First-principles data

MnP-type PdSi (No. 62), under biaxial strain of -2% in the (001) plane
functional: r2SCAN
frequency of the lowest Γ-point optical mode (negative values denote imaginary frequencies): 96.77 cm^-1

monoclinic Ru3Cu2Al5 (No. 10)
functional: PBEsol
frequency of the lowest Γ-point optical mode (negative values denote imaginary frequencies): 124.4 cm^-1
λ: 0.175
electronic MFP λ_e (T = 300 K): 19.79 nm

LiCa2PSe (P4/mmm)
functional: PET-OMat-S (machine-learned potential)
frequency of the lowest Γ-point optical mode (negative values denote imaginary frequencies): -83.17 cm^-1

In5P2As3 (Cm), at 1.5 GPa
functional: PET-OMAD-S (machine-learned potential)
frequency of the lowest Γ-point optical mode (negative values denote imaginary frequencies): 46.67 cm^-1

trigonal Ge3Si2C (No. 156), under biaxial strain of -0.5% in the (10-10) plane
functional: PBEsol
frequency of the lowest Γ-point optical mode (negative values denote imaginary frequencies): 67.18 cm^-1

trigonal MgPb3Sn2Te6 (No. 156)
functional: r2SCAN
frequency of the lowest Γ-point optical mode (negative values denote imaginary frequencies): 21.84 cm^-1

Zn2SSe (Pmc21)
functional: r2SCAN
frequency of the lowest Γ-point optical mode (negative values denote imaginary frequencies): 57.55 cm^-1
orientation-averaged phonon thermal conductivity at room temperature: 17.07 W/m·K
average κ_L at room temperature (isotopically pure): 17.97 W/m·K

rhombohedral Ba2OsBiO6 (No. 148)
functional: r2SCAN
remark: not the ground state
frequency of the lowest Γ-point optical mode (negative values denote imaginary frequencies): 38.53 cm^-1

cubic CaAgLaGa (No. 216)
functional: PBEsol
frequency of the lowest Γ-point optical mode (negative values denote imaginary frequencies): 74.00 cm^-1
λ: 0.540
electronic MFP λ_e (T = 300 K): 4.324 nm

tetragonal Ti3Zn2Ga (No. 123), under biaxial strain of +1.5% in the (001) plane
functional: PBEsol
frequency of the lowest Γ-point optical mode (negative values denote imaginary frequencies): 108.8 cm^-1

Rb2CaMgAs2 (P-4m2), on the lattice of Rb2CaMgSb2
functional: PBEsol
frequency of the lowest Γ-point optical mode (negative values denote imaginary frequencies): 45.96 cm^-1

Hf2ZrTa3Ti6 (Cmmm)
functional: PET-OMat-S (machine-learned potential)
frequency of the lowest Γ-point optical mode (negative values denote imaginary frequencies): 39.15 cm^-1

orthorhombic ZrGeSiN4 (No. 74)
functional: PBEsol
frequency of the lowest Γ-point optical mode (negative values denote imaginary frequencies): -141.6 cm^-1

rhombohedral MgTe (No. 166), under biaxial strain of +0.5% in the (0001) plane
functional: LDA
frequency of the lowest Γ-point optical mode (negative values denote imaginary frequencies): 64.30 cm^-1

cubic Cr3Si (No. 223), under biaxial strain of -2.4% in the (110) plane
functional: PET-OMat-S (machine-learned potential)
frequency of the lowest Γ-point optical mode (negative values denote imaginary frequencies): 214.6 cm^-1

BCl3 (P63/m), at 1 GPa
functional: vdW-DF3-opt2
frequency of the lowest Γ-point optical mode (negative values denote imaginary frequencies): 56.80 cm^-1